Q: What does r²SCAN give for Y₃Co₇Ga₂ (space group R3̄m)?
A: The Vzz(Ga) is -7.39 ×10²¹ V/m², the EFG asymmetry parameter η at the Ga site is 0.00, the abs(CQ) for Ga is 30.6 MHz and the highest pure quadrupole resonance frequency of gallium is 15.3 MHz.

Q: What does r²SCAN give for SrAuAl₄Ge₂ (space group R3̄m)?
A: The maximum ρλ over the transport axes is 58.9 ×10⁻¹⁶ Ω m².

Q: What does r²SCAN give for BaRhIn (space group Pnma)?
A: The ΔEf is -0.48 eV/atom.

Q: What does r²SCAN give for Ca₂Rh₅SiB₂ (space group P4/mbm)?
A: The ħω_p is 3.13 eV, the RMS Fermi velocity is 4.56 ×10⁵ m/s, the resistivity–mean free path product (ρλ) is 25.7 ×10⁻¹⁶ Ω m², the minimum unscreened plasma frequency is 2.72 eV, the largest intraband plasma frequency is 3.31 eV and the resistivity scaling figure of merit ρλ for the best axis is 23.1 ×10⁻¹⁶ Ω m².